We ran DFT (r2SCAN) on BaMgSi (space group P4/nmm) and found that its energy of formation is -0.48 eV per atom. When SrPtP (space group I41md) is calculated with DFT (r2SCAN), the volume is 21.4 Å³ per atom. When BiHgO$_{2}$Cl (space group P2$_{1}$/m) is calculated with r2SCAN+rVV10, the net moment is 0.00 μB per atom. When BaCe$_{2}$Rh$_{6}$ (space group P-3m1) is calculated with DFT-PBE, the density is 10.10 g/cm³, the energy above competing phases is 12 meV/atom, the cohesive energy is 5.54 eV/atom and the states at Fermi level is 1.15 per eV per atom. When CaCuOCl (space group Cmcm) is calculated with the study of doping limits (r2SCAN, against HSE06's band edges), the p-type doping limit above the valence-band top is -0.20 eV and the n-type doping limit below the conduction-band bottom is 2.25 eV. When Ba2Mn2O5 (space group Pbam) is calculated with r2SCAN+U, the largest atomic moment is 3.23 μB, the magnetisation is 0.00 T and the lead of parallel spins over the best other order is -18.4 meV per magnetic atom. We ran VASP (PBEsol with hybrid band edges) on Na- and Sb-doped SnS (N_Na = 10^19.95 cm⁻³, N_Sb = 10^19.6 cm⁻³, T$_{growth}$ = 375 °C, anion share = 1) and found that its log10 of the holes per cm³ is 19.69, its acceptor level is 0.00140 eV, its log10 of the solubility per cm³ is 20.05 and its supersaturation is -0.0451 eV. We ran our DFT code (PBEsol) on Si: silicon with 1 C, 1 F and 1 H added, and 3 Si removed, in charge state −1, structure 0cfb68 and found that its energy from the start is -2.69 eV. We ran hybrid DFT (HSE06) on Sb3TeI7 (space group P3m1) and found that its calculated least direct gap is 2.27 eV. When Li$_{2}$SrCaH$_{6}$ (space group Fm-3m) is calculated with hybrid DFT (HSE06), the calculated least direct gap is 2.49 eV. When tantalum-doped WSe$_{2}$ with a dopant concentration of 10^20.7 cm⁻³, grown at 1100 °C and anion share 0.7 is calculated with VASP (PBEsol with hybrid band edges), the log10 of the holes per cm³ is 20.70, the acceptor level is 0.158 eV and the supersaturation is -0.0703 eV. When Na$_{3}$ZnAlO$_{4}$ (space group I222) is calculated with DFT (r2SCAN), the energy of formation is -2.02 eV per atom.